1. WSTe/PdS2 heterobilayer: HSE06 with r²SCAN's spin-orbit shift computed Eg(PdS2) 2.214 eV, computed Eg(WSTe) 1.649 eV